Calculated properties

formula, system, theory, remark, result
"thermal ALD of NiSi on Ni/Si-terminated NiSi(111) from Ni(Me-amd)2, then Si2H6", "doses: 10 Pa for 2 s then 100 Pa for 10 s, with 5 s purges, Me-amd: N,N'-dimethylacetamidinate", a mean-field microkinetic model on r²SCAN+rVV10//rev-vdW-DF2 (worse than guessing on published processes), "this model missed its lab check; growth from the precursor alone may be false; the precursor already loosens a ligand as it lands; the model has no sink for the precursor's carbon, so any that stays limits growth; saturation is unsure, as dense layers rebuild the surface; unlimited, CVD-like growth from an endless supply of gas, off the film's composition, with solid C favoured", net Ni growth per cycle at 200 °C 0.48 atoms/nm²; net Si growth per cycle at 200 °C 0.24 atoms/nm²; net Ni growth per cycle at 300 °C 1.5 atoms/nm²; net Si growth per cycle at 300 °C 3.0 atoms/nm²
"thermally activated (plasma-free) ALD of NiSi2 on NiSi2(111) with Si termination, half-cycles in the order Ni(CO)4, SiH2Cl2", "doses: 10 Pa for 2 s then 100 Pa for 10 s, with 5 s purges", a mean-field microkinetic model on RPBE//rev-vdW-DF2 (worse than guessing on published processes), "this model missed its lab check; growth from the precursor alone may be false; the model has no sink for the precursor's carbon, so any that stays limits growth; saturation is unsure, as dense layers rebuild the surface; no growth of NiSi2; that may be false, as this functional puts deposition too far uphill", net Ni growth per cycle at 400 °C 0.00 atoms/nm²; net Si growth per cycle at 400 °C 0.00 atoms/nm²
"thermal ALD of Ni2Si on Ni-terminated δ-Ni2Si(100) (axes b < a < c) from NiCp(NO), then SiH2Cl2", "doses: 10 Pa for 2 s then 100 Pa for 10 s, with 5 s purges", a mean-field microkinetic model on RPBE//rev-vdW-DF2 (worse than guessing on published processes), "this model missed its lab check; the precursor already loosens a ligand as it lands; the model has no sink for the precursor's carbon, so any that stays limits growth; some by-products' volatility is assumed; no growth of Ni2Si, with solid Si3N4 favoured; that may be false, as this functional puts deposition too far uphill", net Ni growth per cycle at 100 °C 0.041 atoms/nm²; net Si growth per cycle at 100 °C 0.040 atoms/nm²